* Au4Mg3Zn4 [#71]: DFT-r2SCAN formation enthalpy -0.34 eV/atom
* AlMn3Sc2 [#5]: DFT-r2SCAN modulus of rigidity 58.6 GPa, Young's modulus 138 GPa, Poisson coefficient 0.18, ρ 4.42 g cm⁻³, bulk modulus under hydrostatic loading 70.8 GPa, elastic anisotropy index Aᵁ 0.17
* K3O8Si2U [#164]: r²SCAN+U magnetisation μ_0M 0.052 T
* CaO5Ti2 [#63]: DFT-HSE06 calculated bandgap energy 4.41 eV